formula; symmetry; case; theory; remark; ΔH_f [eV atom⁻¹]; observed
monoclinic Ta2V4FeIr; Pm; -; r2SCAN+rVV10; -; -0.24; -
ScHfZn2; Fm-3m; -; PBEsol; -; -0.27; -
orthorhombic CaRhZn2; Cmcm; -; optB88-vdW; doubtful: it includes the strain energy of another functional's geometry; -0.47; -
Mg4Au5Cu; P4/mmm; -; SOGGA; doubtful: it includes the strain energy of another functional's geometry; -0.46; -
Al2S3; C2/m; -; MACE-MPA-0+D3(BJ) (machine-learned potential); -; -1.16; Al2S3 (P61): formation enthalpy = -172.9 kcal/mol (298 K, combustion microbomb calorimetry)
orthorhombic Ti2NbP; Cmcm; -; r2SCAN; -; -0.90; -
tetragonal TiNb7; I4/mmm; -; PET-OMAD-S (machine-learned potential); -; 0.01; -
rhombohedral Sc2In2Al3N7; R-3m; -; HSE06; doubtful: it includes the strain energy of another functional's geometry; -1.00; -
tetragonal Hf2TiSi2; P4/mbm; -; SevenNet-0 (machine-learned potential); -; -0.83; -
orthorhombic ordered ZrS1.5Se0.5; Pmn21; ultrathin sheet, 1 layer; r2SCAN; doubtful: it includes the strain energy of another functional's geometry; -1.74; -
hexagonal Ti2CAs; P63/mmc; -; PET-MAD-S 1.6 (machine-learned potential); -; -1.10; -
tetragonal Ti3VMo4Pd4; I4mm; -; SevenNet-0 (machine-learned potential); -; -0.44; -
MnPdNi6; P-6m2; -; OFR2; doubtful: it includes the strain energy of another functional's geometry; -0.01; -
cubic Zr4Cu4AlGa3; P-43m; -; r2SCAN+SOC; -; -0.43; -
orthorhombic TaNbGe; Pnma; -; rev-vdW-DF2; doubtful: it includes the strain energy of another functional's geometry; -0.36; -
Ga8As5N3; I4/mmm; -; r2SCAN; -; 0.33; -